Calculated properties

At the HSE06-D3(BJ) on r2SCAN+rVV10 geometries level, an antiparallel bilayer of MoGe2N4 in AbBcBbA CbBaBbC stacking (sites lettered from the bottom, anions in capitals) (remark: not checked against measurements; sensitive to the layer spacing, which this method didn't relax) shows an energy relative to AbBcBbA BaAcAaB stacking of 63.18 meV per unit cell.